Computed values

At the harmonic transition-state theory on rev-vdW-DF2 level, Co(CO)$_2$(NO)* → Co(CO)$_2$* + NO* on Al/Co-terminated CoAl(110) (remark: this method missed its lab check on barriers; a ligand is bound by another atom than usual) shows a log10 of the backward rate constant in s⁻¹ (300 °C, per site at unit coverages) of 4.2. At the harmonic transition-state theory on optB88-vdW//rev-vdW-DF2 level, the reaction Mo(C6H6)2* + O* → Mo(cyclo[CCHCHCHCHCH])(C6H6)* + OH* on Mo(111) (remark: the same calculation in rev-vdW-DF2 missed its lab check on barriers; an adsorbate's ring lies on the surface, and has nearly left its metal) shows a log10 of the backward rate constant in s⁻¹ (300 °C, per site at unit coverages) of -22.5. According to harmonic transition-state theory on RPBE//rev-vdW-DF2, the reaction SiH3Cl* → SiH2Cl* + H* on Si-terminated tetragonal MoSi2(112) precovered with 5.6 I per nm² (1.24 nm² cell) (remark: the surface itself rearranges; the layer rearranges into a higher form than its reference, and a lower one may exist; an adsorbed state may be short-lived; the search may have missed a lower arrangement of the layer) has a log10 of the backward rate constant in s⁻¹ (300 °C, per site at unit coverages) of 4.0. According to harmonic transition-state theory on rev-vdW-DF2, the reaction HfCp2(NH)* + H* → HfCp(NH)* + CpH* on Hf/N-terminated HfN(100) (remark: this method missed its lab check on barriers; the saddle is only one stage's, and another may be higher; the barrier may be far too high, as the path may not begin at the reactant's lowest pose; DFT didn't follow the whole path) has a log10 of the backward rate constant in s⁻¹ (300 °C, per site at unit coverages) of 0.9. According to harmonic transition-state theory on RPBE//rev-vdW-DF2, loss of CH$_3$ from adsorbed Al(CH$_3$)$_3$, giving Al(CH$_3$)$_2$* and CH$_3$*, on Al-terminated RuAl(100) already carrying 1.9 PF$_3$ per nm² (supercell area of 1.07 nm²) has a log10 of the backward rate constant in s⁻¹ (300 °C, per site at unit coverages) of 7.9 and a log10 of the reaction probability per collision from the gas (300 °C, if the layer doesn't block it) of -6.5. According to harmonic transition-state theory on optB88-vdW//rev-vdW-DF2, SiH$_2$I$_2$* → SiHI$_2$* + H* on Si-terminated IrSi(011) (b < a < c) with 5.1 F nm⁻² preadsorbed (supercell area of 1.57 nm²) (remark: the same calculation in rev-vdW-DF2 missed its lab check on clean surfaces' barriers; the saddle is mainly another motion than the bond's breaking) has a log10 of the backward rate constant in s⁻¹ (300 °C, per site at unit coverages) of -0.8. According to harmonic transition-state theory on r2SCAN+rVV10//rev-vdW-DF2, the surface reaction SiH$_2$I$_2$* → SiHI$_2$* + H* over NiSi(111) (Ni/Si termination) at an iPr-amd coverage of 1.3 per nm² (1.54 nm² cell, iPr-amd: N,N'-diisopropylacetamidinate) (remark: the same calculation in rev-vdW-DF2 missed its lab check on clean surfaces' barriers) has a log10 of the backward rate constant in s⁻¹ (300 °C, per site at unit coverages) of 0.5. According to harmonic transition-state theory on RPBE//rev-vdW-DF2, O$_2$* dissociation to 2 O* on Rh(211) + 1.7 MeCp/nm² (supercell area of 1.78 nm²) (remark: the layer has a lower arrangement that the search missed; counts from the reactant's rearranged layer; the top may be too high, as its layer is in a higher form than the reactant's) has a log10 of the backward rate constant in s⁻¹ (300 °C, per site at unit coverages) of -7.4. At the harmonic transition-state theory on optB88-vdW//rev-vdW-DF2 level, the reaction SiH3CH3* → CH3* + SiH3* on Si-terminated TaSi2(10-12) precovered with 6.5 I per nm² (1.53 nm² cell) (remark: the same calculation in rev-vdW-DF2 missed its lab check on clean surfaces' barriers; the surface itself rearranges; the layer rearranges into a higher form than its reference, and a lower one may exist; an adsorbed state may be short-lived; the barrier may be far too high, as the path may not begin at the reactant's lowest pose; the search may have missed a lower arrangement of the layer; only an estimate, as no saddle converged) shows a log10 of the backward rate constant in s⁻¹ (300 °C, per site at unit coverages) of 8.3. According to harmonic transition-state theory on RPBE//rev-vdW-DF2, the reaction Mo((CH3)3CN)2(N(CH3)2)2(NH3)* → Mo((CH3)3CN)2(N(CH3)2)2(NH2)* + H* on Mo/N-terminated β-Mo2N(001) (remark: a much lower path may exist) has a log10 of the backward rate constant in s⁻¹ (300 °C, per site at unit coverages) of -4.3. At the harmonic transition-state theory on RPBE//rev-vdW-DF2 level, the reaction AlClI3* → AlClI2* + I* on Al-terminated NiAl(100) shows a log10 of the backward rate constant in s⁻¹ (300 °C, per site at unit coverages) of 8.2. At the harmonic transition-state theory on rev-vdW-DF2 level, the reaction SiH3CH3* → CH3* + SiH3* on Si-terminated PtSi(011) (axes b < a < c) precovered with 17.7 Pt per nm² (supercell area of 1.58 nm²) (remark: this method missed its lab check on clean surfaces' barriers; a bond is so stretched that an adsorbate may be little more than its pieces; only an estimate, as no saddle converged) shows a log10 of the backward rate constant in s⁻¹ (300 °C, per site at unit coverages) of -4.6. At the harmonic transition-state theory on optB88-vdW//rev-vdW-DF2 level, the reaction Cu(hfac)(cod)* + O* → Cu(cod)* + CF3C(O)2CHC(CF3)O* on Cu(111) (cod: 1,5-cyclooctadiene, hfac: hexafluoroacetylacetonate) (remark: the same calculation in rev-vdW-DF2 missed its lab check on barriers; the saddle is only one stage's, and another may be higher; DFT didn't follow the whole path) shows a log10 of the backward rate constant in s⁻¹ (300 °C, per site at unit coverages) of 13.1. At the harmonic transition-state theory on rev-vdW-DF2 level, the reaction N2H4* → NH2NH* + H* on Ru(10-15) precovered with 5.9 C2H5 per nm² (1.35 nm² cell) (remark: this method missed its lab check on clean surfaces' barriers; the layer rearranges into a lower form than its reference; the layer rearranges into a higher form than its reference, and a lower one may exist; the layer has a lower arrangement that the search missed; the barrier may be too high, as the path starts above the reactants' lowest state; the search may have missed a lower arrangement of the layer) shows a log10 of the backward rate constant in s⁻¹ (300 °C, per site at unit coverages) of 1.1. At the harmonic transition-state theory on optB88-vdW//rev-vdW-DF2 level, the elementary step Si$_2$H$_6$(ads) + Cl(ads) → SiH$_3$SiH$_2$(ads) + HCl(ads) on CoSi(100) (Co/Si termination) precovered with 8.5 Cl atoms/nm² (supercell area of 1.17 nm²) (remark: the same calculation in rev-vdW-DF2 missed its lab check on clean surfaces' barriers; the surface itself rearranges; the layer rearranges into a higher form than its reference, and a lower one may exist) shows a log10 of the backward rate constant in s⁻¹ (300 °C, per site at unit coverages) of 2.6. At the harmonic transition-state theory on optB88-vdW//rev-vdW-DF2 level, the reaction SiCl2I* → SiClI* + Cl* on Si-terminated C49-TiSi2(021) (axes a < c < b) (remark: the same calculation in rev-vdW-DF2 missed its lab check on barriers; the surface itself rearranges; further bonds break past the saddle) shows a log10 of the backward rate constant in s⁻¹ (300 °C, per site at unit coverages) of 7.4. According to harmonic transition-state theory on optB88-vdW//rev-vdW-DF2, SiHCl$_3$* → SiHCl$_2$* + Cl* on F-precovered, Si-terminated NbSi$_2$(10-12) (16.3 F/nm²) (supercell area of 1.53 nm²) (remark: the same calculation in rev-vdW-DF2 missed its lab check on clean surfaces' barriers; the surface itself rearranges; the layer rearranges into a higher form than its reference, and a lower one may exist; an adsorbed state may be short-lived; the layer has a lower arrangement that the search missed; the barrier may be too high, as the path starts above the reactants' lowest state; may include a further rebuilding of the surface) has a log10 of the backward rate constant in s⁻¹ (300 °C, per site at unit coverages) of -13.5. According to harmonic transition-state theory on r2SCAN+rVV10//rev-vdW-DF2, the reaction SiBr2N(CH3)2* → N(CH3)2* + SiBr2* on Si-terminated HfSi(210) (axes b < c < a) (remark: the same calculation in rev-vdW-DF2 missed its lab check on barriers; the barrier may be far too high, as the path may not begin at the reactant's lowest pose) has a log10 of the backward rate constant in s⁻¹ (300 °C, per site at unit coverages) of 0.6. At the harmonic transition-state theory on rev-vdW-DF2 level, Si$_2$H$_6$* → SiH$_3$SiH$_2$* + H* on Co-precovered, Si-terminated CoSi$_2$(111) (5.4 Co/nm²) (supercell area of 1.12 nm²) (remark: this method missed its lab check on clean surfaces' barriers; no saddle was found on the path; may be too fast, as any rise to the separated fragments isn't counted; a reactant or product has no intact minimum) shows a log10 of the backward rate constant in s⁻¹ (300 °C, per site at unit coverages) of 8.0. According to harmonic transition-state theory on rev-vdW-DF2, CH$_3$CH(CH$_2$)CH$_3$* → CH$_3$C(CH$_2$)CH$_3$* + H* on Al-terminated θ-CuAl$_2$(001) with 8.2 N/nm² preadsorbed (supercell area of 1.46 nm²) (remark: this method missed its lab check on clean surfaces' barriers; the surface itself rearranges; the layer rearranges into a higher form than its reference, and a lower one may exist; the layer rearranges into a lower form than its reference; the layer has a lower arrangement that the search missed; the search may have missed a lower arrangement of the layer; may include a further rebuilding of the surface) has a log10 of the backward rate constant in s⁻¹ (300 °C, per site at unit coverages) of 4.4. According to harmonic transition-state theory on r2SCAN+rVV10//rev-vdW-DF2, the dissociation of adsorbed HCOOH into adsorbed CHOH and O on CO-precovered Ir(111) (7.8 CO per nm²) (supercell area of 1.03 nm²) (remark: the same calculation in rev-vdW-DF2 missed its lab check on clean surfaces' barriers; the layer rearranges into a higher form than its reference, and a lower one may exist; the barrier may be too high, as the path starts above the reactants' lowest state) has a log10 of the backward rate constant in s⁻¹ (300 °C, per site at unit coverages) of 5.0. According to harmonic transition-state theory on rev-vdW-DF2, the reaction Co(Cp)* → Co(cyclo[CCHCHCHCH])* + H* on Co(0001) (remark: this method missed its lab check on barriers; an adsorbate's ring lies on the surface, and has nearly left its metal) has a log10 of the backward rate constant in s⁻¹ (300 °C, per site at unit coverages) of 5.6. According to harmonic transition-state theory on rev-vdW-DF2, SiH$_3$Br* → SiH$_2$Br* + H* on the Sc/Si-terminated ScSi(010) surface (lattice constants c < a < b) (remark: this method missed its lab check on barriers; a bond is so stretched that an adsorbate may be little more than its pieces; it probably has a faster way to split; no saddle was found on the path) has a log10 of the backward rate constant in s⁻¹ (300 °C, per site at unit coverages) of 6.9. At the harmonic transition-state theory on rev-vdW-DF2 level, the conversion of adsorbed PtF$_6$ and adsorbed aluminum into adsorbed PtF$_5$ and adsorbed AlF on Pt(111) (remark: this method missed its lab check on barriers; no saddle was found on the path) shows a log10 of the backward rate constant in s⁻¹ (300 °C, per site at unit coverages) of -14.7.